Calculated properties

When Hg2TeSe (P2/m) is calculated with r2SCAN+rVV10, the V/N is 30.3 Å³/atom.

We ran HSE06 on ZnHgAs<sub>4</sub> (#7) and found that its computed VBM–CBM gap is 1.26 eV.

When GaMnGdSrO<sub>6</sub> (#4) is calculated with r2SCAN+U, the bulk modulus K is 184 GPa.

When W<sub>4</sub>HfC<sub>5</sub> (#160) is calculated with r2SCAN, the V/N is 10.8 Å³/atom.

We ran r2SCAN on the (210) face of silver indium sulfide (#227) and found that its γ<sub>surf</sub> is 0.43 J m⁻².

When VSiF<sub>7</sub> (#11) is calculated with r2SCAN+U+rVV10, the computed min. direct gap is 1.79 eV.

When Pt<sub>2</sub>Ni<sub>3</sub>O<sub>7</sub> (#2) is calculated with r2SCAN, the maximum local moment m<sub>max</sub> is 1.60 μB, the saturation magnetization is 0.00 T and the magnetic energy difference ΔE = E<sub>other</sub> − E<sub>FM</sub> (lowest-energy other order) is -56 meV per magnetic atom.

We ran HSE06 on Au<sub>3</sub>B<sub>7</sub>O<sub>13</sub>Cl (#219) and found that its computed min. direct gap is 2.18 eV.

When ZnPdNa (#74) is calculated with r2SCAN, the enthalpy of formation is -0.34 eV/atom.

We ran r2SCAN on the (010) face of In<sub>2</sub>ZnAs<sub>2</sub>Te (#9) and found that its γ<sub>surf</sub> is 0.43 J m⁻².

We ran r2SCAN+U on cuprous ferrite (#122) and found that its shear modulus is 21 GPa and its modulus of elasticity in tension is 60 GPa.

We ran r2SCAN+U on Fe<sub>23</sub>O<sub>25</sub> (#2) and found that its enthalpy of formation is -1.46 eV/atom.